First-principles data

r2SCAN meta-GGA predicts that HfV2C (hafnium vanadium carbide) (P4/nmm) has a shear modulus G of 83 GPa and an E of 215 GPa.
r2SCAN meta-GGA predicts that the (001) facet of Cr2FeP3 (chromium iron phosphide) (Pnma) has a work function Φ of 5.08 eV.
r²SCANh gives Nb2FeMnLaCa2BaO12 (Cc) a theoretical smallest direct gap of 1.92 eV, a ρ_calc of 5.52 g/cc and a formation energy with respect to competing phases of 31 meV atom⁻¹.
r2SCAN meta-GGA gives the (011) facet of RuOs2O6 (ruthenium osmium oxide) (Pnnm) a work function Φ of 5.04 eV.
r2SCAN meta-GGA gives LiTiVO4 (Cmcm) a net magnetic moment μ of 0.00 μ_B/atom.
r2SCAN meta-GGA predicts that SrAl3B (strontium aluminum boride) (P4mm) has a theoretical VBM–CBM gap of 0.00 eV.
r²SCAN+rVV10 gives ScAg3GaBi3 (P4/nmm) a formation enthalpy of -0.16 eV per atom.
r2SCAN meta-GGA predicts that the Cs3SI(101) surface (Pnma) (remark: perhaps lowered by a distortion) has a γ_surf of 0.19 J m⁻².
r2SCAN meta-GGA predicts that the (10-17) facet of Ba4Os3O12 (barium osmium oxide) (R-3m) has a work function Φ of 4.64 eV.
r2SCAN meta-GGA predicts that TaRh3Si (tantalum rhodium silicide) (P6_3/mmc) has a net magnetic moment μ of 0.00 μ_B/atom.
r²SCAN+rVV10 predicts that Sn3GeS4 (R3) has a formation enthalpy of -0.41 eV per atom.
r2SCAN meta-GGA gives Mn2NiCa6LiO12 (R32) a cell volume per atom of 11.3 Å³/atom.
r2SCAN meta-GGA gives C14 CeOs2 (P63/mmc) a shear modulus G of 27 GPa and an E of 77 GPa.
HSE06 hybrid DFT gives NbCaO3F (Pna2_1) a formation enthalpy of -3.14 eV per atom.
r²SCAN+U gives LaTi3O6 (P21/m) a highest magnetic moment on any atom of 0.66 Bohr magnetons, a spontaneous magnetization of 0.00 T and a min(E_non-FM) − EFM of -100 meV per magnetic atom.
r²SCAN+DMFT on the frontier bands at 600 K predicts that NbSiSe3 (R-3) (bands: r2scan, kelvin: 600) has an instantaneous local magnetic moment along one axis from DMFT on the frontier bands of 1.53 Bohr magnetons.